{"formula": "Ba3Y4O9", "sg": "R3", "case": "+2.4% biaxial strain in the (0001) plane, other dimensions held", "xc": "DFT (PBEsol)", "strain energy [meV/atom]": 14.94, "average in-plane normal stress (+ tensile, − compressive) [GPa]": 5.954}